DFT results

| compound | theory | spin magnetic moment of Hf [Bohr magnetons] |
|---|---|---|
| cubic Laves phase Zn$_{2}$Hf | HSE06 hybrid DFT | 0.68 |